Zn(10-10) contact to ML phosphorene by r2SCAN+rVV10 with HSE06 band edges (remark: this method failed a lab check: a barrier's change between two contacts, against spectra) => electron Schottky barrier 0.389 eV, hole Schottky barrier 1.13 eV
RhTe(10-11)/Ca4As2O(101) by r2SCAN+rVV10 with HSE06 band edges (remark: this method failed a lab check: a barrier's change between two metals on one substrate) => electron Schottky barrier 1.21 eV, hole Schottky barrier 0.652 eV
YH2(111)/Te2O5(001) by r2SCAN+rVV10 with HSE06 band edges (remark: this method failed a lab check: a barrier's change between two metals on one substrate) => electron Schottky barrier 0.679 eV, hole Schottky barrier 2.66 eV
Al(111)/Rb2O(111) by r2SCAN+rVV10 with HSE06 band edges (remark: this method failed a lab check: a barrier's change between two metals on one substrate) => electron Schottky barrier 2.02 eV, hole Schottky barrier 0.724 eV
interface between Pd(111) and rock salt-structured SrO(001) by r2SCAN+rVV10 with HSE06 band edges => electron Schottky barrier 2.97 eV
ZrRu(100)/BiCuS2(001) by r2SCAN+rVV10 with HSE06 band edges (remark: this method failed a lab check: a barrier's change between two metals on one substrate) => electron Schottky barrier -0.00417 eV, hole Schottky barrier 1.21 eV
PdTe(0001)/LaSeF(0001), fit 4 by r2SCAN+rVV10 with HSE06 band edges (remark: this method failed a lab check: a barrier's change between two metals on one substrate) => electron Schottky barrier -0.0286 eV, hole Schottky barrier 2.48 eV
Pbam Y4C5(010) on Pmn21 Ag3PSe4(110) by r2SCAN+rVV10 with HSE06 band edges (remark: this method failed a lab check: a barrier's change between two metals on one substrate) => electron Schottky barrier 0.640 eV, hole Schottky barrier 0.688 eV